First-principles data

Pd2Se3, sheet by DFT-r2SCAN -> ionization potential 4.98 eV
NiCu5Al6 [Cmmm], (010) surface, 6.2 Å film by DFT-PBEsol -> density of states within about 0.2 eV of the Fermi level 0.284 states/eV per atom
InBi2Te4 [R-3m], sheet, 2 layers by DFT (LDA) -> work function 4.90 eV
BaYAgS2Se [Cmcm], neutral Ba vacancy, 36-atom cell by MVS -> computed widest gap near the Fermi level 2.264 eV, computed gap between filled and empty levels 0.000 eV
Be2SSe [P-4m2], substitutional As on the S site, 12.5% As-doped by DFT-PBEsol -> computed widest gap near the Fermi level 1.774 eV, computed gap between filled and empty levels 0.000 eV
Ba3ZrRu2O9 [P63/mmc] by PBEsol+DMFT -> largest lasting moment of a d shell in the paramagnet 0.985 μB, largest instantaneous moment of a d shell 1.688 μB
Cu2HgSiS2Se2 [P1] by DFT-HSE06 -> computed band gap 1.22 eV
Ti6Bi2N(0001) slab [P-3m1], 9.6 Å thick film by HISS (remark: doubtful: it includes the strain energy of another functional's geometry) -> surface energy 1.67 J/m²
full-Heusler VRu2Ga(110) slab, 6.3 Å thick film by DFT-r2SCAN -> surface energy 2.63 J/m²
Hf2TiIrO8, (010)-cut slab, ~10 Å thick ({110} of the parent tetragonal lattice), outermost O replaced by Se by DFT-PBEsol -> mean distance to the nearest neighbour 2.010 Å, height between the outermost atoms 11.19 Å, distance from a replaced site to the nearest atom of the rest of the film 2.441 Å
NaRuBi2O6 [R3], neutral interstitial Na, supercell of 30 atoms by rev-vdW-DF2 -> density of states within about 0.4 eV of the Fermi level 0.490 states/eV per atom
KZnP(11-20) slab [P-6m2], 12.1 Å thick film by TASK -> computed smallest direct gap 2.646 eV
Ti5Sb3 [P63/mcm], substitutional Sc on the Ti site (8-fold site), 1/20 substitution by DFT-r2SCAN -> density of states within about 0.4 eV of the Fermi level 0.749 states/eV per atom, spin polarisation near the Fermi level 13.82 %, net spin moment of the cell 7.843 μB, largest spin moment on one atom 0.530 μB
anticotunnite Li2O(010) slab, 9.3 Å thick film by DFT (LDA) (remark: doubtful: it includes the strain energy of another functional's geometry) -> surface energy 0.99 J/m²
Ta5Ru6Pt(001) slab [Immm], 12.7 Å thick film by optPBE-vdW -> density of states within about 0.2 eV of the Fermi level 0.688 states/eV per atom
Ga3Al5N7As [Cm], neutral Ga monovacancy (site 1 of 3), supercell of 32 atoms by mBEEF -> density of states within about 0.4 eV of the Fermi level 0.055 states/eV per atom